First-principles data

Compound; Symmetry; System; Functional; Result
YZr4O9; P1; at 2.5 GPa; DFT-PBEsol; volume 11.9 Å³/atom
Fe3Co4Ge; P4/mmm; P = 8 GPa; DFT (r2SCAN); "density of states within about 0.2 eV of the Fermi level 0.302 states/eV per atom; spin polarisation near the Fermi level -0.33 %; largest spin moment on one atom 3.126 μB"
Ag2ZnPbS4; I-4; -; DFT (r2SCAN); lowest optical phonon at the zone centre (negative if imaginary) 30.83 cm⁻¹
K2AcLaSe4; P2/m; -; DFT (r2SCAN); formation energy -2.10 eV/atom